Simulation summary

Compound, Symmetry, Theory, Volume per atom [Å³ per atom]
Cl6NaTl2Y, I4/m, r2SCAN+rVV10, 27.9
TaGeSb, P4/nmm, r²SCAN, 19.1
Tl3TaTe2Se2, Fmm2, HSE06+D3, 32.7
CaHgO2, R-3m, PBE0, 17.4